First-principles data

When the band of the O-H stretch of OH bonded to Hf (the 3rd highest in wavenumber of 3 such; one mode per cell) at the reacting site after the step O-HfCl(OH)2* + H2O → O-Hf(OH)3* + HCl (earlier: HfCl4 binds at O-H and loses Cl as HCl, then H2O replaces the grafted group's Cl with OH, releasing HCl (twice)) on α-cristobalite SiO2(101) slab bearing 4.9 single silanols (≡Si-OH) per square nanometer of surface (1.6 nm² per periodic cell) is calculated with DFT (PBEsol) (remark: not checked against measurements; the product may have lower forms; rough, from few k-points), the in-plane IR intensity per cell (x + y) is 44 km/mol.